DFT results

dissociation of adsorbed SiCl2OC(CH3)(CHC(CH3)(O)) into adsorbed SiClOC(CH3)(CHC(CH3)(O)) and an adsorbed Cl atom on the Co/Si-terminated (110) surface of CoSi2 | harmonic transition-state theory on RPBE//rev-vdW-DF2 | log10 k_fwd (s⁻¹) at 200 °C: 9.8 | log10 k_fwd (s⁻¹) at 300 °C: 10.3 | log10 k_fwd (s⁻¹) at 400 °C: 10.7 | log₁₀(k_−1/s⁻¹), reverse step, per site with θ = 1 for each reacting adsorbate, T = 300 °C: 9.3
the reaction AlH* → Al* + H* on Ni(111) | harmonic transition-state theory on rev-vdW-DF2 (remark: this method missed its lab check on barriers; the saddle is mainly another motion than the bond's breaking) | log10 k_fwd (s⁻¹) at 200 °C: 5.4 | log10 k_fwd (s⁻¹) at 300 °C: 6.7 | log10 k_fwd (s⁻¹) at 400 °C: 7.6 | log₁₀(k_−1/s⁻¹), reverse step, per site with θ = 1 for each reacting adsorbate, T = 300 °C: 5.9
the reaction Mo(CO)6* → Mo(CO)5* + CO* on Mo(321) | harmonic transition-state theory on rev-vdW-DF2 (remark: this method missed its lab check on barriers) | log10 k_fwd (s⁻¹) at 200 °C: 12.4 | log10 k_fwd (s⁻¹) at 300 °C: 12.5 | log10 k_fwd (s⁻¹) at 400 °C: 12.5 | log₁₀(k_−1/s⁻¹), reverse step, per site with θ = 1 for each reacting adsorbate, T = 300 °C: 2.5
Langmuir–Hinshelwood step H2* + I* → HI* + H* on I-precovered (6.0 I per nm²) Al/Sc-terminated Al3Sc(111), slab cell with a surface area of 1.16 nm² | harmonic transition-state theory on optB88-vdW//rev-vdW-DF2 (remark: the same calculation in rev-vdW-DF2 missed its lab check on clean surfaces' barriers; the barrier may be too high, as the path starts above the reactants' lowest state) | log10 of the forward rate constant in site⁻¹ s⁻¹ at 200 °C and unit coverages: -1.7 | log10 of the forward rate constant in site⁻¹ s⁻¹ at 300 °C and unit coverages: 0.2 | log10 of the forward rate constant in site⁻¹ s⁻¹ at 400 °C and unit coverages: 1.5 | log₁₀(k_−1/s⁻¹), reverse step, per site with θ = 1 for each reacting adsorbate, T = 300 °C: 7.5
reaction Ru(acac)2* → Ru(CH3C(O)CHC(CH2)O)(acac)* + H* on Al/Ru-terminated RuAl(110), acac: acetylacetonate | harmonic transition-state theory on r2SCAN+rVV10//rev-vdW-DF2 (remark: the same calculation in rev-vdW-DF2 missed its lab check on barriers; the slab's lower magnetic state isn't used) | log10 k_fwd (s⁻¹) at 200 °C: 9.0 | log10 k_fwd (s⁻¹) at 300 °C: 9.9 | log10 k_fwd (s⁻¹) at 400 °C: 10.6 | log₁₀(k_−1/s⁻¹), reverse step, per site with θ = 1 for each reacting adsorbate, T = 300 °C: 7.9
Ti(CH3)Cl3* → TiCl3* + CH3* on Si/Ti-terminated Ti5Si3(0001) | harmonic transition-state theory on r2SCAN+rVV10//rev-vdW-DF2 (remark: the same calculation in rev-vdW-DF2 missed its lab check on barriers; run without spin, with rev-vdW-DF2's change with spin added; the program warned about an electronic state; a stray imaginary mode, so a lower structure may lie near; it probably has a faster way to split) | log10 k_fwd (s⁻¹) at 200 °C: 10.9 | log10 k_fwd (s⁻¹) at 300 °C: 11.3 | log10 k_fwd (s⁻¹) at 400 °C: 11.6 | log₁₀(k_−1/s⁻¹), reverse step, per site with θ = 1 for each reacting adsorbate, T = 300 °C: -6.4
HCOOH* → CHOH* + O* step on the (0001) facet of Ru precovered with 1.3 DMPD per nm², 1.59 nm² cell, dmpd: 2,4-dimethylpentadienyl | harmonic transition-state theory on optB88-vdW//rev-vdW-DF2 (remark: the same calculation in rev-vdW-DF2 missed its lab check on clean surfaces' barriers) | log10 k_fwd (s⁻¹) at 200 °C: 5.2 | log10 k_fwd (s⁻¹) at 300 °C: 6.4 | log10 k_fwd (s⁻¹) at 400 °C: 7.3
WBr5* + AlH2* → WBr4* + AlH2Br* on W(110) | harmonic transition-state theory on optB88-vdW//rev-vdW-DF2 (remark: the same calculation in rev-vdW-DF2 missed its lab check on barriers; the path may rise further; a much lower path may exist; only an estimate, as no saddle converged; further bonds break past the saddle) | log10 of the forward rate constant in site⁻¹ s⁻¹ at 200 °C and unit coverages: -24.3 | log10 of the forward rate constant in site⁻¹ s⁻¹ at 300 °C and unit coverages: -17.8 | log10 of the forward rate constant in site⁻¹ s⁻¹ at 400 °C and unit coverages: -13.2 | log₁₀(k_−1/s⁻¹), reverse step, per site with θ = 1 for each reacting adsorbate, T = 300 °C: -26.2
surface reaction CH3CH2C(O)CHCCCH(ads) + O(ads) → CH2CH2C(O)CHCCCH(ads) + OH(ads) on Ir(100) | harmonic transition-state theory on rev-vdW-DF2 (remark: this method missed its lab check on barriers; a lower path, on which other bonds change too, may exist) | log10 of the forward rate constant in site⁻¹ s⁻¹ at 200 °C and unit coverages: -0.2 | log10 of the forward rate constant in site⁻¹ s⁻¹ at 300 °C and unit coverages: 2.0 | log10 of the forward rate constant in site⁻¹ s⁻¹ at 400 °C and unit coverages: 3.6 | log₁₀(k_−1/s⁻¹), reverse step, per site with θ = 1 for each reacting adsorbate, T = 300 °C: -0.9
surface reaction CH2CH(ads) + O(ads) → CH2C(ads) + OH(ads) on Rh(100) | harmonic transition-state theory on r2SCAN+rVV10//rev-vdW-DF2 (remark: the same calculation in rev-vdW-DF2 missed its lab check on barriers) | log10 of the forward rate constant in site⁻¹ s⁻¹ at 200 °C and unit coverages: 2.4 | log10 of the forward rate constant in site⁻¹ s⁻¹ at 300 °C and unit coverages: 4.2 | log10 of the forward rate constant in site⁻¹ s⁻¹ at 400 °C and unit coverages: 5.5 | log₁₀(k_−1/s⁻¹), reverse step, per site with θ = 1 for each reacting adsorbate, T = 300 °C: 1.1
the reaction CuCl* → Cu* + Cl* on Al-terminated θ-CuAl2(001) precovered with 5.5 Cu per nm², 1.46 nm² cell | harmonic transition-state theory on rev-vdW-DF2 (remark: this method missed its lab check on clean surfaces' barriers; an adsorbed state may be short-lived; the layer has a lower arrangement that the search missed; the surface itself rearranges; the layer rearranges into a lower form than its reference; a lower path, on which other bonds change too, may exist) | log10 k_fwd (s⁻¹) at 200 °C: 9.9 | log10 k_fwd (s⁻¹) at 300 °C: 10.4 | log10 k_fwd (s⁻¹) at 400 °C: 10.7
adsorbed AlHCl → adsorbed AlH + adsorbed Cl on η2-CuAl(001) with Al/Cu termination, lattice axes labelled so that b < c < a | harmonic transition-state theory on r2SCAN+rVV10//rev-vdW-DF2 (remark: the same calculation in rev-vdW-DF2 missed its lab check on barriers; the saddle has no imaginary mode on a rigid slab) | log10 k_fwd (s⁻¹) at 200 °C: 7.6 | log10 k_fwd (s⁻¹) at 300 °C: 8.4 | log10 k_fwd (s⁻¹) at 400 °C: 8.9 | log₁₀(k_−1/s⁻¹), reverse step, per site with θ = 1 for each reacting adsorbate, T = 300 °C: 8.1
the reaction SiH3N(CH3)2* → SiH2N(CH3)2* + H* on Co/Si-terminated CoSi(100) precovered with 1.9 (Cp) per nm², 1.56 nm² cell | harmonic transition-state theory on r2SCAN+rVV10//rev-vdW-DF2 (remark: the same calculation in rev-vdW-DF2 missed its lab check on clean surfaces' barriers; it may split as it lands; the slab's lower magnetic state isn't used; may be too fast, as any rise to the separated fragments isn't counted) | log10 k_fwd (s⁻¹) at 200 °C: 12.9 | log10 k_fwd (s⁻¹) at 300 °C: 13.0 | log10 k_fwd (s⁻¹) at 400 °C: 13.0
the reaction SiI3* → SiI2* + I* on Si-terminated HfSi(210) (axes b < c < a) | harmonic transition-state theory on r2SCAN+rVV10//rev-vdW-DF2 (remark: the same calculation in rev-vdW-DF2 missed its lab check on barriers; an adsorbate has partly split; further bonds break past the saddle) | log10 k_fwd (s⁻¹) at 200 °C: 12.1 | log10 k_fwd (s⁻¹) at 300 °C: 12.1 | log10 k_fwd (s⁻¹) at 400 °C: 12.1
Pt(CH3)2(CO)(ads) → Pt(CH3)(CO)(ads) + CH3(ads) on Pt(111) | harmonic transition-state theory on RPBE//rev-vdW-DF2 | log10 k_fwd (s⁻¹) at 200 °C: 5.8 | log10 k_fwd (s⁻¹) at 300 °C: 7.0 | log10 k_fwd (s⁻¹) at 400 °C: 7.8 | log₁₀(k_−1/s⁻¹), reverse step, per site with θ = 1 for each reacting adsorbate, T = 300 °C: 4.2
formation of Mo(NH3)I* and I* from Mo(NH3)I2* on the Mo/N-terminated β-Mo2N(001) slab | harmonic transition-state theory on RPBE//rev-vdW-DF2 (remark: the saddle has no imaginary mode on a rigid slab; the saddle is mainly another motion than the bond's breaking) | log10 k_fwd (s⁻¹) at 200 °C: 12.2 | log10 k_fwd (s⁻¹) at 300 °C: 12.3 | log10 k_fwd (s⁻¹) at 400 °C: 12.3 | log₁₀(k_−1/s⁻¹), reverse step, per site with θ = 1 for each reacting adsorbate, T = 300 °C: 9.0